DFT results

When a C dopant on a N site (site 3 of 4) in GeSi2N4 (R3m) (1 in 16) is calculated with r²SCAN, the lattice constant a is 5.578 Å, the lattice constant c is 13.86 Å, the mean distance from the doped site to its 4 nearest neighbours is 1.951 Å and the change in volume per atom is 1.142 %. When an ultrathin sheet of Ru2CrO6 is calculated with GGA-PBE, the mean distance to the nearest neighbour is 1.939 Å, the height between the outermost atoms is 2.013 Å, the lattice constant a is 5.117 Å and the mean distance from Ru to its 6 nearest neighbours is 2.013 Å. We ran optB88-vdW on neutral antisite Ga on the Sb sublattice in Ga2In2P3Sb (Cmm2) (32-atom cell) and found that its net spin moment of the cell is 0.072 μB and its largest spin moment on one atom is 0.018 μB. We ran GGA-PBE on a (001)-oriented surface of PdHfSi (Pnma) (11.4 Å film) and found that its surface energy is 2.3 J/m2. We ran LDA on an ultrathin sheet of SnCuO2 (P4mm) (2 layers) and found that its cleavage energy is 0.5 J/m2. When Hg2Cd4SSe5 (P3m1) is calculated with GGA-PBE, the lattice constant a is 4.370 Å and the lattice constant c is 21.45 Å. We ran GGA-PBE on Ti6BGaSi (P-6) and found that its formation energy is -0.5 eV/atom. We ran GGA-PBE on AlGa2PSb2 (P3m1) (remark: doubtful: it includes the strain energy of another functional's geometry) and found that its formation energy is -0.2 eV/atom.